r²SCAN run on Y3Ta3OsIr4PtSb6 [Pmm2] finished: bulk modulus B0 = 145 GPa
r²SCAN+U run on MgV3O7 [Pmmn] finished: bulk modulus B0 = 86 GPa
GGA-PBEsol run on ErLuTe2 [R-3m] finished: bulk modulus B0 = 73 GPa
r²SCAN+rVV10 run on tungsten(VI) oxide (WO3) [Pnma] finished: bulk modulus B0 = 78 GPa; vs experiment: WO3 (P21/c): bulk modulus 27 GPa
r²SCAN+rVV10 run on mercury indium sulfide thiospinel finished: bulk modulus B0 = 76 GPa
r²SCAN run on La2Si2P5H [P21] finished: bulk modulus B0 = 66 GPa
GGA-PBEsol run on InTa3Se2 [P4/mmm] finished: bulk modulus B0 = 80 GPa
r²SCAN run on MgAg3 [Pmmn] finished: bulk modulus B0 = 89 GPa
r²SCAN+rVV10 run on Bi2Mg6Al3SbTe6 [P31m] finished: bulk modulus B0 = 42 GPa
r²SCAN run on NbMn [Pm-3m] finished: bulk modulus B0 = 233 GPa
r²SCAN+D4 run on Y2NCl2 [P-3m1] finished: bulk modulus B0 = 41 GPa
r²SCAN+rVV10 run on Ge4Te3Se [R3m] finished: bulk modulus B0 = 29 GPa